Calculated properties

PET-MAD-S 1.6 (machine-learned potential) run on orthorhombic YInTe2 (Amm2) finished: atomic volume = 29 Å^3/atom